Computed values

At the r2SCAN+rVV10 level, a slab model of the orthorhombic Pca21 ZrO₂ (011) surface (free-standing, 8 cation layers) (polar axis c, at -1.5% biaxial strain, bare, faces named by its polarization as cut) (remark: not checked against measurements; the film left that phase as it relaxed, and what it became depends on the search) shows a layer-averaged bond length for cation layer 1 (layer 1 at the positive polar face) of 2.112 Å, a layer-averaged bond length for cation layer 2 (layer 1 at the positive polar face) of 2.140 Å, a layer-averaged bond length for cation layer 3 (layer 1 at the positive polar face) of 2.124 Å, a layer-averaged bond length for cation layer 4 (layer 1 at the positive polar face) of 2.131 Å, a layer-averaged bond length for cation layer 5 (layer 1 at the positive polar face) of 2.131 Å and a layer-averaged bond length for cation layer 6 (layer 1 at the positive polar face) of 2.124 Å.
At the r2SCAN+rVV10 level, a slab model of the orthorhombic Pca21 HfO₂ (011) surface (free-standing, 8 cation layers) (polar axis c, at +1.5% biaxial strain, bare) (remark: not checked against measurements; it may have no barrier to the lower form; only metastable) shows a layer-averaged bond length for cation layer 1 (layer 1 at the positive polar face) of 2.073 Å, a layer-averaged bond length for cation layer 2 (layer 1 at the positive polar face) of 2.143 Å, a layer-averaged bond length for cation layer 3 (layer 1 at the positive polar face) of 2.106 Å, a layer-averaged bond length for cation layer 4 (layer 1 at the positive polar face) of 2.106 Å, a layer-averaged bond length for cation layer 5 (layer 1 at the positive polar face) of 2.119 Å and a layer-averaged bond length for cation layer 6 (layer 1 at the positive polar face) of 2.129 Å.
According to r2SCAN+rVV10, a slab model of the orthorhombic Pca21 Hf₀.₅Zr₀.₅O₂ (100) surface (free-standing, 6 cation layers) (polar axis c, Hf and Zr in alternate planes, with 2 × (O added as a peroxide) on each face per 26 Å² cell) (remark: not checked against measurements) has a layer-averaged bond length for cation layer 1 (layer 1 at the positive polar face) of 2.102 Å, a layer-averaged bond length for cation layer 2 (layer 1 at the positive polar face) of 2.125 Å, a layer-averaged bond length for cation layer 3 (layer 1 at the positive polar face) of 2.131 Å, a layer-averaged bond length for cation layer 4 (layer 1 at the positive polar face) of 2.132 Å, a layer-averaged bond length for cation layer 5 (layer 1 at the positive polar face) of 2.128 Å and a layer-averaged bond length for cation layer 6 (layer 1 at the positive polar face) of 2.101 Å.